DFT results

Compound; Space group; Case; Functional; Result
triclinic CaGe2O5; -; -; r2SCAN0; "theoretical widest DOS gap near the Fermi level E_F 6.075 eV; theoretical gap between the highest occupied and lowest unoccupied levels 6.075 eV"
Pb3Zn2S5; C2/m; -; DFT (PBEsol); formation energy per atom -0.5 eV per atom
tetragonal IrPt2Zr; P4/mmm, #123; Na-for-Zr substitution (NaZr), 1 out of 8; DFT (r2SCAN); energy of substitution 3.9 eV
tetragonal In2PPt8; P4/mmm, #123; neutral In-on-Pt antisite defect (InPt) (site 3 of 3), 33-atom host supercell; hybrid DFT (HSE06); density of states N(E) averaged over approximately E_F ± 0.4 eV 0.195 states/eV per atom
monoclinic CdNaO2Rb (001); C2/c, #15; 7.2 Å thick film; r2SCAN+D3(BJ)-ATM; VBM depth below vacuum 3.9 eV
Hf2Se4Te2Ti; -; neutral vacant Hf site (VHf) (next to 3 Se and 3 Te) in a sheet, 27-atom host supercell; hybrid DFT (HSE06); density of states N(E) averaged over approximately E_F ± 0.4 eV 0.129 states/eV per atom
monoclinic As2Mo; C2/m, #12; -; DFT (r2SCAN); formation energy per atom -0.3 eV per atom
H2LiN; -; neutral vacant H site (VH) in a sheet, supercell size: 48 atoms, reference: pure elements; MACE-MPA-0+D3(BJ) (machine-learned potential); ΔE_f 2.3 eV